Relaxed structures from a DFT study of these cases:
- Si on Ga's site with added H near the interface of Al2O3 on cation-terminated In0.5Ga0.5As(001)
- Si on Ga's site near the interface of Al2O3 on cation-terminated In0.5Ga0.5As(001)

They can include metastable forms and reference structures, such as a clean host or a free molecule. Learned potentials proposed many of the starting structures, and made any amorphous part.

A periodic cell (Al58As48Ga27H2In28O98Si, charge +2, net moment 1 μB), relaxed in r2SCAN:
262
Lattice="11.849 0 0 0 11.7451 0 0.4268 0.5867 31.418" pbc="T T T"
In 0.473 0.122 0.036
In 6.545 5.627 0
Ga 9.112 3.136 0.091
O 7.889 10.602 0.128
Ga 2.66 3.314 0.225
In 11.452 6.609 0.259
In 6.146 0.068 0.445
Ga 8.991 9.284 0.834
Ga 2.928 9.178 0.852
As 4.397 4.748 1.514
As 7.668 1.811 1.663
As 10.277 4.721 1.659
As 7.557 7.468 1.739
As 1.701 1.665 1.823
As 1.569 7.471 1.831
As 10.565 10.79 1.882
As 4.444 10.638 2.01
In 0.071 3.227 3.11
In 5.945 3.279 3.07
Ga 9.041 0.371 3.232
Ga 3.128 6.087 3.193
Ga 8.908 6.083 3.243
In 6.026 8.965 3.272
In 0.102 9.123 3.307
Ga 3.027 0.355 3.397
As 1.713 4.635 4.637
As 7.658 10.538 4.63
As 4.485 1.81 4.718
As 10.338 1.851 4.717
As 7.55 4.632 4.694
As 4.362 7.602 4.735
As 10.32 7.583 4.676
As 1.712 10.546 4.794
In 6.059 0.252 6.136
In 0.119 6.133 6.12
Ga 8.982 9.078 6.149
In 11.919 0.32 6.165
Ga 3.067 3.224 6.174
Ga 8.951 3.241 6.198
In 6.005 6.144 6.174
Ga 3.053 9.086 6.243
As 7.622 1.728 7.645
As 1.706 1.753 7.642
As 10.351 4.702 7.633
As 7.614 7.62 7.634
As 4.444 10.568 7.649
As 10.337 10.556 7.615
As 4.415 4.683 7.651
As 1.679 7.598 7.651
Ga 3.066 0.284 9.123
Ga 8.991 0.265 9.108
In 6.027 3.212 9.11
In 11.946 3.223 9.11
Ga 3.054 6.143 9.115
Ga 8.993 6.164 9.117
In 6.011 9.076 9.126
In 11.916 9.084 9.099
As 10.363 1.728 10.576
As 4.438 1.756 10.59
As 1.68 4.709 10.58
As 7.638 4.678 10.582
As 4.428 7.579 10.586
As 10.352 7.618 10.608
As 7.628 10.542 10.574
As 1.663 10.555 10.562
In 6.063 0.288 12.044
Ga 3.059 3.25 12.016
Ga 9.038 3.227 12.041
Ga 3.007 9.044 11.987
In 11.959 0.29 12.084
In 6.058 6.144 12.088
In 11.954 6.157 12.104
Ga 8.944 9.059 12.057
As 4.405 10.507 13.364
As 1.688 1.835 13.49
As 7.681 1.773 13.548
As 4.443 4.656 13.515
As 10.303 10.54 13.542
As 10.375 4.659 13.565
As 7.667 7.583 13.588
As 1.667 7.665 13.571
Ga 3.097 0.281 14.753
Si 9.001 0.283 14.905
In 6.013 9.149 14.891
Ga 3.067 6.136 14.951
In 5.989 3.2 15.071
In 11.944 3.215 15.1
Ga 9.04 6.083 15.094
In 11.81 9.001 15.12
As 1.632 10.716 16.201
As 7.519 10.816 16.272
As 4.503 1.469 16.354
As 10.352 1.521 16.445
As 4.519 7.589 16.389
As 1.771 4.715 16.491
As 7.668 4.563 16.556
As 10.396 7.441 16.715
Ga 2.921 9.077 17.424
Ga 8.802 9.144 17.509
Ga 3.07 2.923 17.643
In 6.434 6.477 17.813
Ga 8.877 2.796 17.983
In 0.485 0.444 18.053
O 1.533 8.036 18.138
In 6.065 0.463 18.339
In 0.564 6.197 18.348
O 7.368 8.237 18.348
O 1.598 2.148 18.569
O 7.86 1.504 18.924
O 4.345 3.358 18.931
H 9.785 3.614 18.933
O 2.816 10.057 19.083
O 8.762 10.213 19.102
O 3.357 6.041 19.503
O 4.3 0.742 19.599
Al 1.362 9.004 19.592
O 5.748 10.325 19.635
O 0.741 4.638 19.779
Al 4.579 4.865 19.784
O 6.068 5.866 19.784
Al 7.236 9.346 19.752
O 11.511 9.365 19.817
O 11.671 11.798 19.956
Al 1.157 2.966 20.08
Al 10.206 10.676 20.133
Al 4.041 10.824 20.15
O 11.83 6.984 20.46
Al 4.383 2.275 20.594
Al 8.033 1.494 20.759
O 11.472 2.525 20.817
O 6.289 2.22 20.879
O 2.294 8.343 20.938
Al 3.115 6.831 21.001
O 9.592 0.509 21.116
O 2.616 2.949 21.081
O 7.207 8.243 21.17
Al 0.478 5.534 21.265
Al 11.025 8.362 21.328
O 4.769 4.044 21.365
Al 6.219 6.741 21.363
O 9.602 9.553 21.387
O 8.585 3.121 21.483
Al 11.436 0.883 21.663
O 3.218 10.633 21.794
Al 10.31 3.312 21.947
Al 6.726 3.706 21.904
O 7.359 11.938 21.912
O 2.145 5.679 21.994
O 4.572 6.944 21.979
O 4.324 1.21 22.172
O 10.975 4.932 22.236
O 6.947 5.456 22.347
O 1.274 0.94 22.385
Al 3.084 4.096 22.441
O 9.92 7.41 22.454
Al 8.515 8.57 22.483
O 0.362 9.074 22.505
Al 2.181 9.262 22.467
Al 6.002 1.093 22.62
Al 8.994 11.51 22.814
Al 2.892 12.112 22.827
O 10.878 11.451 23.028
O 11.03 2.314 23.233
O 6.54 2.705 23.349
Al 10.293 6.057 23.497
O 1.622 3.761 23.602
O 2.904 8.11 23.629
O 4.184 4.757 23.694
O 8.572 9.976 23.659
Al 1.076 2.07 23.799
Al 3.829 6.568 23.811
O 7.626 7.699 23.81
Al 11.829 10.236 23.813
O 8.847 1.188 23.946
Al 7.28 6.002 24.042
O 1.819 10.347 24.057
O 8.965 5.186 24.23
O 6.187 0.47 24.377
O 2.819 1.299 24.36
O 11.78 6.377 24.431
Al 7.342 1.794 24.609
Al 1.205 5.122 24.729
O 5.317 6.817 24.722
Al 10.332 1.682 24.895
Al 8.196 8.945 25.088
Al 2.428 8.994 25.094
O 12.111 1.458 25.23
Al 5.062 4.639 25.239
O 6.82 4.783 25.241
O 2.657 5.95 25.249
O 11.042 9.559 25.229
O 6.378 9.548 25.385
O 9.492 7.563 25.537
Al 8.558 4.147 25.701
Al 11.43 7.779 25.7
O 10.258 3.362 25.769
Al 3.714 1.46 25.886
Al 5.421 8.162 25.889
Al 6.095 11.225 25.851
O 4.654 3.019 25.965
O 7.848 2.527 26.078
O 1.27 8.324 26.21
O 3.754 8.76 26.212
O 9.766 0.499 26.263
O 1.058 4.31 26.307
O 4.589 11.799 26.542
O 8.613 9.697 26.69
Al 10.304 10.508 26.694
Al 0.757 1.052 26.839
O 4.558 5.356 26.901
Al 2.645 5.108 27.02
O 11.16 6.573 27.043
Al 9.396 6.652 27.045
O 2.413 1.49 27.124
Al 11.437 3.67 27.081
O 6.593 7.473 27.079
O 12.112 11.177 27.057
O 6.962 12.051 27.203
O 8.751 5.037 27.251
Al 8.478 1.268 27.359
Al 2.621 8.099 27.593
Al 4.884 3.66 27.736
O 11.571 2.077 27.869
O 1.941 6.455 27.981
Al 7.649 8.833 28.03
Al 5.621 6.329 28.121
O 3.128 3.811 28.211
O 10.836 9.451 28.208
Al 12.128 6.209 28.438
O 4.186 7.561 28.405
O 6.078 9.713 28.444
Al 5.429 12.101 28.351
O 4.935 2.09 28.473
O 8.853 2.655 28.545
O 6.298 4.609 28.474
O 8.882 7.459 28.461
Al 12.223 10.42 28.615
Al 8.044 4.21 28.713
O 11.763 4.5 28.682
O 1.971 9.526 28.689
Al 3.102 1.954 28.754
O 9.245 12.035 28.807
Al 10.544 1.432 29.211
O 3.725 11.903 29.15
Al 5.209 8.565 29.428
Al 10.008 8.471 29.454
O 8.45 9.489 29.529
O 6.2 7.111 29.745
O 11.449 7.181 29.676
O 11.753 11.783 29.713
Al 3.034 10.473 29.76
Al 8.084 11.149 29.779
O 6.531 12.026 29.831
O 1.746 2.144 29.927
Al 0.648 3.541 30.01
O 8.343 4.741 30.435
O 10.905 2.681 30.573
O 4.192 9.381 30.587
H 4.157 3.282 30.692
O 1.485 4.655 31.078
O 10.477 8.811 31.181
O 2.147 10.78 31.252

A periodic cell (Al58As48Ga27H2In28O98Si, charge +3), relaxed in r2SCAN:
262
Lattice="11.849 0 0 0 11.7451 0 0.4268 0.5867 31.418" pbc="T T T"
In 0.483 0.11 0.018
Ga 9.124 3.118 0.078
O 7.893 10.591 0.121
Ga 2.659 3.295 0.206
In 11.467 6.594 0.245
In 6.152 0.057 0.434
Ga 2.941 9.167 0.845
Ga 9 9.274 0.815
As 4.408 4.733 1.504
As 10.29 4.707 1.649
As 7.682 1.794 1.659
As 7.572 7.448 1.725
As 1.715 1.645 1.815
As 1.586 7.453 1.821
As 10.574 10.776 1.873
As 4.456 10.626 2.01
In 0.081 3.209 3.098
In 5.958 3.266 3.06
Ga 9.053 0.353 3.231
Ga 3.142 6.069 3.189
Ga 8.924 6.068 3.236
In 6.043 8.944 3.259
In 0.117 9.104 3.293
Ga 3.039 0.34 3.398
As 1.72 4.62 4.627
As 7.663 10.523 4.624
As 4.491 1.806 4.712
As 10.346 1.842 4.711
As 7.561 4.62 4.685
As 4.371 7.593 4.726
As 10.326 7.579 4.666
As 1.718 10.529 4.787
In 6.069 0.239 6.132
In 0.129 6.12 6.116
In 11.928 0.308 6.16
Ga 3.075 3.214 6.18
Ga 8.961 3.231 6.2
In 6.017 6.132 6.17
Ga 3.063 9.07 6.246
Ga 8.992 9.066 6.155
As 1.709 1.745 7.636
As 7.625 1.721 7.638
As 4.418 4.683 7.645
As 10.354 4.702 7.628
As 1.68 7.589 7.646
As 7.617 7.612 7.63
As 4.446 10.566 7.643
As 10.341 10.555 7.611
Ga 3.071 0.278 9.132
Ga 8.997 0.26 9.116
In 6.035 3.207 9.111
In 11.955 3.219 9.11
Ga 3.06 6.137 9.124
Ga 8.998 6.159 9.127
In 6.018 9.071 9.128
In 11.922 9.078 9.101
As 10.365 1.734 10.572
As 4.439 1.759 10.586
As 1.679 4.708 10.579
As 7.637 4.676 10.581
As 4.428 7.583 10.583
As 10.353 7.62 10.606
As 7.628 10.541 10.572
As 1.661 10.554 10.561
Ga 3.063 3.25 12.027
Ga 3.007 9.043 11.998
In 6.067 0.29 12.051
In 11.961 0.292 12.09
Ga 9.041 3.227 12.051
In 6.061 6.146 12.094
In 11.957 6.157 12.112
Ga 8.946 9.06 12.068
As 4.406 10.511 13.361
As 1.686 1.839 13.491
As 7.68 1.777 13.548
As 4.445 4.662 13.515
As 10.307 10.544 13.541
As 10.373 4.664 13.565
As 7.668 7.584 13.587
As 1.666 7.667 13.573
Ga 3.1 0.284 14.762
Si 9.003 0.286 14.909
In 6.017 9.156 14.899
Ga 3.07 6.14 14.96
In 5.994 3.207 15.079
In 11.942 3.216 15.111
Ga 9.045 6.089 15.111
In 11.809 9.002 15.129
As 1.632 10.719 16.199
As 7.52 10.82 16.273
As 4.512 1.471 16.352
As 10.355 1.52 16.447
As 4.522 7.595 16.389
As 1.776 4.711 16.49
As 7.673 4.567 16.561
As 10.404 7.443 16.722
Ga 2.925 9.083 17.428
Ga 8.805 9.145 17.516
Ga 3.074 2.916 17.65
In 6.436 6.479 17.821
Ga 8.883 2.793 17.994
In 0.494 0.437 18.064
O 1.534 8.043 18.134
O 7.368 8.241 18.347
In 6.066 0.467 18.36
In 0.605 6.191 18.371
O 1.599 2.146 18.568
O 7.867 1.499 18.924
O 4.349 3.358 18.927
H 9.792 3.616 18.936
O 2.815 10.063 19.082
O 8.762 10.216 19.1
O 3.344 6.035 19.501
O 4.296 0.742 19.593
Al 1.362 9.006 19.594
O 5.751 10.329 19.634
O 0.744 4.627 19.786
Al 4.574 4.863 19.786
O 6.06 5.868 19.782
Al 7.238 9.347 19.758
O 11.51 9.359 19.811
O 11.675 11.791 19.958
Al 1.159 2.955 20.087
Al 10.207 10.671 20.136
Al 4.041 10.824 20.154
O 11.84 6.977 20.458
Al 4.386 2.271 20.598
Al 8.037 1.487 20.764
O 11.47 2.517 20.815
O 6.291 2.212 20.873
O 2.299 8.341 20.934
Al 3.113 6.827 21.003
O 9.595 0.501 21.116
O 2.621 2.941 21.082
O 7.206 8.239 21.17
Al 0.479 5.526 21.273
Al 11.026 8.354 21.325
O 4.771 4.038 21.363
Al 6.22 6.736 21.366
O 9.601 9.544 21.382
O 8.586 3.114 21.482
Al 11.436 0.879 21.671
O 3.22 10.627 21.793
Al 10.311 3.306 21.948
Al 6.728 3.698 21.902
O 7.36 11.929 21.91
O 2.147 5.673 21.997
O 4.572 6.934 21.977
O 4.327 1.199 22.168
O 10.975 4.925 22.238
O 6.949 5.448 22.344
O 1.277 0.934 22.384
Al 3.085 4.088 22.443
O 9.924 7.402 22.451
Al 8.518 8.561 22.483
O 0.364 9.068 22.499
Al 2.184 9.255 22.467
Al 6.003 1.081 22.622
Al 8.995 11.501 22.817
Al 2.894 12.103 22.827
O 10.878 11.442 23.03
O 11.032 2.302 23.228
O 6.54 2.695 23.345
Al 10.293 6.052 23.499
O 1.623 3.753 23.6
O 2.907 8.1 23.627
O 4.186 4.747 23.693
O 8.575 9.966 23.659
Al 1.08 2.062 23.799
Al 3.832 6.558 23.812
O 7.628 7.689 23.808
Al 11.832 10.227 23.811
O 8.847 1.18 23.946
Al 7.281 5.992 24.041
O 1.822 10.339 24.055
O 8.967 5.176 24.227
O 6.188 0.462 24.378
O 2.824 1.291 24.358
O 11.785 6.37 24.428
Al 7.341 1.787 24.61
Al 1.208 5.114 24.728
O 5.322 6.805 24.72
Al 10.335 1.67 24.891
Al 8.2 8.934 25.086
Al 2.433 8.985 25.093
O 12.114 1.45 25.228
Al 5.066 4.627 25.237
O 6.823 4.771 25.239
O 2.662 5.94 25.25
O 11.047 9.548 25.226
O 6.383 9.537 25.385
O 9.497 7.551 25.531
Al 8.561 4.136 25.696
Al 11.436 7.77 25.696
O 10.261 3.349 25.765
Al 6.099 11.214 25.85
Al 3.719 1.449 25.883
Al 5.426 8.151 25.885
O 4.658 3.007 25.966
O 7.849 2.517 26.081
O 1.275 8.315 26.21
O 3.76 8.749 26.21
O 1.062 4.301 26.305
O 9.772 12.233 26.26
O 4.594 11.789 26.544
O 8.619 9.684 26.691
Al 10.309 10.496 26.69
Al 0.763 1.041 26.835
O 4.564 5.344 26.9
Al 2.65 5.096 27.016
Al 9.4 6.639 27.039
O 11.165 6.562 27.037
O 2.418 1.479 27.122
Al 11.441 3.658 27.075
O 6.598 7.462 27.077
O 12.117 11.167 27.053
O 8.758 5.023 27.247
O 6.966 12.038 27.203
Al 8.482 1.254 27.353
Al 2.628 8.087 27.589
Al 4.889 3.65 27.734
O 11.581 2.067 27.87
O 1.948 6.443 27.98
Al 7.659 8.817 28.028
Al 5.626 6.317 28.116
O 3.132 3.8 28.212
O 10.843 9.437 28.205
Al 5.432 12.093 28.346
Al 12.134 6.197 28.428
O 4.193 7.551 28.404
O 4.941 2.082 28.476
O 8.865 2.639 28.546
O 6.305 4.597 28.474
O 8.889 7.442 28.459
O 6.093 9.702 28.452
Al 12.229 10.407 28.608
Al 3.108 1.943 28.747
Al 8.051 4.194 28.703
O 11.765 4.49 28.678
O 1.977 9.514 28.689
O 9.248 12.018 28.802
Al 10.543 1.42 29.201
O 3.729 11.894 29.151
Al 10.017 8.455 29.448
Al 5.217 8.554 29.425
O 8.46 9.47 29.534
O 6.205 7.098 29.743
O 11.456 7.165 29.67
O 11.758 11.771 29.708
Al 3.04 10.461 29.755
Al 8.083 11.131 29.767
O 6.535 12.016 29.828
O 1.76 2.138 29.933
Al 0.651 3.529 29.998
O 8.351 4.723 30.432
O 10.913 2.665 30.572
O 4.202 9.372 30.586
H 4.177 3.284 30.689
O 1.481 4.639 31.082
O 10.493 8.796 31.178
O 2.156 10.768 31.254
In 6.986 6.193 31.4

A periodic cell (Al58As48Ga27H2In28O98Si, net moment 1 μB), relaxed in r2SCAN:
262
Lattice="11.849 0 0 0 11.7451 0 0.4268 0.5867 31.418" pbc="T T T"
In 6.549 5.612 0.02
In 0.455 0.113 0.052
Ga 9.111 3.124 0.096
O 7.9 10.606 0.106
Ga 2.663 3.297 0.225
In 11.446 6.604 0.267
In 6.151 0.065 0.433
Ga 8.989 9.282 0.83
Ga 2.92 9.184 0.868
As 4.395 4.733 1.504
As 7.662 1.809 1.656
As 10.273 4.71 1.654
As 7.554 7.469 1.734
As 1.689 1.663 1.818
As 1.563 7.471 1.828
As 10.559 10.779 1.883
As 4.449 10.639 2.002
In 0.07 3.222 3.113
In 5.94 3.272 3.071
Ga 9.038 0.368 3.222
Ga 3.128 6.084 3.178
Ga 8.904 6.079 3.234
In 6.022 8.963 3.272
In 0.098 9.119 3.314
Ga 3.027 0.355 3.386
As 1.714 4.637 4.624
As 7.659 10.537 4.618
As 4.48 1.803 4.712
As 10.333 1.844 4.708
As 7.542 4.634 4.685
As 4.358 7.594 4.723
As 10.316 7.574 4.67
As 1.708 10.553 4.786
In 6.058 0.246 6.116
In 0.121 6.129 6.102
Ga 8.979 9.075 6.128
In 11.914 0.319 6.158
Ga 3.062 3.224 6.152
Ga 8.949 3.238 6.175
In 6 6.141 6.165
Ga 3.05 9.084 6.219
As 7.615 1.73 7.621
As 1.693 1.768 7.626
As 4.407 4.678 7.638
As 10.351 4.699 7.612
As 1.674 7.597 7.631
As 7.607 7.629 7.619
As 10.331 10.548 7.602
As 4.446 10.561 7.626
Ga 3.063 0.285 9.07
Ga 8.982 0.267 9.075
In 6.022 3.206 9.084
In 11.94 3.233 9.103
Ga 3.047 6.141 9.088
Ga 8.996 6.168 9.075
In 6.006 9.078 9.11
In 11.91 9.07 9.078
As 10.346 1.729 10.549
As 7.638 4.686 10.536
As 1.679 10.546 10.508
As 4.421 1.751 10.552
As 1.673 4.725 10.578
As 4.415 7.578 10.565
As 10.345 7.607 10.592
As 7.622 10.55 10.555
In 6.035 0.287 12.009
In 11.969 0.274 12.006
Ga 3.053 3.241 11.988
Ga 9.019 3.239 12.004
In 6.064 6.146 12.037
Ga 3.002 9.051 11.964
Ga 8.945 9.065 12.028
In 11.947 6.168 12.112
As 1.689 1.792 13.43
As 4.402 10.498 13.356
As 7.626 1.795 13.486
As 10.373 4.639 13.548
As 4.451 4.669 13.469
As 10.317 10.56 13.481
As 7.642 7.598 13.556
As 1.634 7.726 13.579
Ga 3.08 12.002 14.748
Si 9.023 0.35 14.81
Ga 3.083 6.174 14.875
In 5.973 9.125 14.905
In 11.87 3.048 15.043
Ga 8.999 6.079 15.027
In 5.979 3.221 15.062
In 11.796 9.114 15.161
As 7.605 10.782 16.155
As 4.498 1.461 16.328
As 1.8 4.609 16.281
As 1.631 10.792 16.325
As 10.44 1.306 16.41
As 4.471 7.575 16.427
As 7.698 4.579 16.535
As 10.336 7.464 16.669
Ga 2.782 8.999 17.471
Ga 3.079 2.938 17.582
Ga 8.773 9.182 17.577
In 6.444 6.486 17.805
Ga 9.143 2.817 17.854
In 0.474 6.021 17.984
In 6.376 0.52 18.171
O 1.472 7.852 18.183
O 7.289 8.299 18.366
O 1.567 2.276 18.52
H 10.066 3.785 18.654
In 1.566 11.915 18.773
O 8.118 1.657 18.903
O 4.332 3.289 18.935
O 2.613 9.965 19.17
O 8.699 10.242 19.179
O 3.454 6.012 19.513
O 3.603 0.649 19.698
O 0.694 4.785 19.705
Al 1.116 8.593 19.73
Al 4.636 4.8 19.772
O 6.126 5.814 19.788
Al 7.126 9.384 19.797
O 11.366 9.36 19.801
O 5.571 10.203 19.852
Al 1.115 3.099 20.012
Al 10.231 10.759 20.131
O 11.839 11.766 20.125
Al 3.926 10.721 20.229
Al 4.236 2.196 20.546
O 11.944 7.196 20.595
Al 8.102 1.519 20.708
O 6.279 2.134 20.805
O 11.488 2.59 20.802
Al 3.198 6.813 20.996
O 2.36 8.313 20.989
O 9.676 0.566 21.099
O 2.558 3.022 21.061
Al 0.508 5.645 21.224
O 7.24 8.229 21.183
O 4.785 3.988 21.359
Al 6.253 6.72 21.355
Al 10.952 8.486 21.416
O 8.588 3.151 21.456
O 9.583 9.729 21.517
Al 11.483 0.936 21.693
Al 6.697 3.672 21.84
Al 10.319 3.362 21.92
O 3.198 10.598 21.907
O 7.43 11.919 21.852
O 2.172 5.691 21.974
O 4.621 6.945 22.013
O 4.335 1.182 22.132
O 10.988 5.008 22.17
O 6.965 5.422 22.33
O 1.307 0.98 22.424
Al 3.084 4.112 22.432
Al 6.038 1.064 22.515
O 9.882 7.469 22.467
Al 8.463 8.614 22.521
O 0.355 9.155 22.526
Al 2.172 9.242 22.506
Al 9.037 11.457 22.771
Al 2.913 12.122 22.846
O 10.898 11.522 23.123
O 11.047 2.368 23.216
O 6.546 2.672 23.283
Al 10.31 6.087 23.468
O 1.631 3.791 23.613
O 4.184 4.77 23.685
O 2.881 8.097 23.678
O 8.528 9.983 23.722
Al 1.106 2.104 23.815
Al 3.822 6.57 23.814
O 7.596 7.677 23.826
O 8.858 1.176 23.895
Al 11.847 10.286 23.873
Al 7.346 5.957 24.001
O 1.808 10.344 24.145
O 9.01 5.169 24.203
O 6.198 12.185 24.316
O 2.854 1.336 24.36
O 11.781 6.396 24.427
Al 7.349 1.77 24.542
Al 1.198 5.13 24.743
Al 10.342 1.643 24.839
O 5.264 6.792 24.787
Al 8.166 8.924 25.119
Al 2.414 8.986 25.144
O 12.124 1.461 25.222
Al 5.067 4.711 25.243
O 6.84 4.786 25.216
O 11.031 9.547 25.247
O 2.654 5.934 25.276
O 6.351 9.527 25.405
O 9.474 7.548 25.546
Al 8.567 4.117 25.683
Al 11.417 7.778 25.72
O 10.253 3.33 25.759
Al 6.093 11.227 25.807
Al 3.735 1.49 25.886
Al 5.396 8.149 25.928
O 7.836 2.501 26.026
O 4.658 3.059 25.958
O 1.254 8.304 26.25
O 9.765 12.222 26.229
O 1.041 4.304 26.312
O 3.737 8.756 26.264
O 4.597 11.81 26.512
O 8.598 9.677 26.712
Al 10.286 10.497 26.701
Al 0.763 1.041 26.83
O 4.556 5.365 26.933
Al 2.639 5.097 27.029
O 11.148 6.554 27.046
O 2.418 1.488 27.113
Al 11.422 3.646 27.074
Al 9.383 6.632 27.051
O 6.582 7.463 27.105
O 12.11 11.17 27.061
O 8.745 5.014 27.236
O 6.964 12.03 27.175
Al 8.476 1.256 27.319
Al 2.609 8.081 27.632
Al 4.884 3.66 27.73
O 11.566 2.054 27.86
O 1.93 6.433 28.003
Al 7.637 8.815 28.049
O 3.126 3.797 28.21
Al 5.614 6.322 28.154
O 10.833 9.434 28.206
Al 5.437 12.088 28.329
O 4.935 2.077 28.444
Al 12.114 6.184 28.444
O 4.174 7.548 28.445
O 8.83 2.634 28.512
O 6.296 4.599 28.483
O 8.875 7.438 28.47
O 6.07 9.701 28.463
Al 12.216 10.408 28.619
Al 3.103 1.942 28.748
Al 8.04 4.193 28.708
O 11.744 4.475 28.678
O 1.962 9.516 28.71
O 9.25 12.014 28.771
O 3.732 11.889 29.13
Al 10.548 1.402 29.203
Al 10.005 8.455 29.457
Al 5.205 8.559 29.454
O 8.45 9.478 29.531
O 11.438 7.163 29.677
O 11.742 11.763 29.718
O 6.203 7.107 29.763
Al 3.034 10.473 29.768
Al 8.088 11.144 29.763
O 6.54 12.029 29.809
O 1.734 2.116 29.906
Al 0.643 3.517 30.003
O 8.348 4.725 30.424
O 10.895 2.658 30.559
O 4.188 9.383 30.6
H 4.139 3.239 30.681
O 1.491 4.635 31.053
O 10.48 8.809 31.175
O 2.151 10.792 31.254
